HSE06 on r2SCAN+rVV10 geometries run on α-PbO2-type TiO2 with 4 V for Ti and 1 Ti vacancy in 12 formula units, minimum-energy configuration among those examined, at zero applied stress (remark: the same calculation in r2SCAN+rVV10 missed its lab check; these methods wrongly put other TiO2 phases below rutile; the α-PbO2-type cell's phonons weren't tested) finished: relative phase energy E − E(rutile) = 2.9 meV per formula unit
DFT (LDA) run on (Ga, V) co-doped TiO2 in the α-PbO2 structure (1 Ga and 1 V on Ti sites per 16 f.u.), minimum-energy configuration among those examined, at zero applied stress (remark: the same calculation in r2SCAN+rVV10 missed its lab check; these methods wrongly put other TiO2 phases below rutile; the α-PbO2-type cell's phonons weren't tested) finished: relative phase energy E − E(rutile) = -30.9 meV per formula unit